When a surface Pt atom (bonded to 9 Pt, and to 2 C of the adsorbate; 0.1 Å above the adsorbate-free surface's top heavy atom; one of 2 alike) beside intact adsorbed aniline on bare Pt(111) (coverage 0.94 per nm²) is calculated with r2SCAN on r2SCAN+rVV10 geometries, the Bader atomic charge q(Pt) in the electronic ground state is 0.03 e, the net Bader charge of the core-ionized platinum atom, core-hole charge included is 0.07 e and the spread of the Pt 4f7/2 initial-state shifts across like atoms (highest minus lowest) is 0.14 eV. When Pt diffusing interstitially in tetragonal Ta$_{4}$N$_{5}$ (I4/m) is calculated with DFT (r2SCAN), the net atomic charge of Pt from Bader analysis, lowest-energy state is -0.05 e, the Pt magnetic moment in the lowest-energy configuration is 0 μ_B, the relaxation volume Ω$_{rel}$ of the lowest-energy state is 10.8 Å3 and the shortest Pt-N distance in the lowest-energy state is 1.99 Å.